tetragonal (P42/nmc) HfO2 with Y on 3.12% of the cation sites, Gd on 3.12% of the cation sites and compensating vacancies on 1.56% of the O sites (stress-free, one quasi-random Hf30YGdO63 cell) was studied in r2SCAN meta-GGA (remark: the same calculation in r2SCAN+rVV10 missed its lab check; the tetragonal cell has distorted in this method), where its ΔE relative to the polar Pca2_1 phase equals 42.9 meV per formula unit. Within RPBE ΔSCF on r2SCAN+rVV10 geometries, a C atom (bonded to 3 H and N; one of 6 alike) of intact adsorbed HfCp(NMe2)3 on clean (0001) surface of ruthenium (coverage = 0.99/nm2) (remark: not checked against measurements) is found to have an EB(C 1s) + Φ(adsorbate-free surface) − EB(C 1s, C bonded to 3 H and N in gas-phase HfCp(NMe2)3) of -0.15 eV. A Zn atom (bonded to 5 O; to 4 O without the defect; 3.78 Å from the defect) at interstitial H (charge -1; as a hydroxyl; nearest metals Zn at 2.3 Å, Ga at 2.4 Å, Zn at 2.6 Å, Ga at 2.7 Å and Zn at 2.7 Å) in InGaZnO4 in the amorphous phase was studied in HSE06 on r2SCAN geometries (remark: such values missed their lab check; a learned potential made the glass; the structure isn't a minimum in HSE06; it may ionize in a larger cell; metals trap two of the electrons, and in HSE06 such forms are almost never as stable as charge +1; includes a lasting rearrangement of the glass), where its ⁶⁷Zn quadrupole coupling constant (C_Q) equals -21.5 MHz. Within PBEsol + non-self-consistent spin-orbit coupling on rescaled r2SCAN geometries, an isolated [100] nanowire with a diameter of 0.95 nm, made of PtAl (space group P213, cubic) (periodic Al12Pt12 cell of 24 atoms, current parallel to the wire, at 300 K) (remark: not checked against measurements; very sensitive to the Fermi level) is found to have a ballistic conductance Gb of 2.64 G₀, a ballistic conductance per unit area of 0.287 ×10¹⁵ S/m², a specific ballistic conductance (G/A) divided by its bulk value of 1.45 and a (σ/τ)/(σ/τ)_bulk at equal constant τ of 0.734.